First-principles data

crystal; space group; case; functional; vacuum work function [eV]
tungsten disilicide (WSi2); -; film with its surfaces parallel to the (0001) planes, thickness ~9 Å, Ta replacing the outermost W atoms; DFT-PBE; 3.85
CdCrSe2; R3m; (11-20) surface, 6.2 Å film; DFT-PBEsol; 4.54
RuNiSi(10-10); P-62m, hexagonal; slab thickness = 5.8 Å; DFT-r2SCAN; 5.03
Ti2CN(110); P4/mmm, tetragonal; slab thickness = 6.4 Å; PW91; 3.37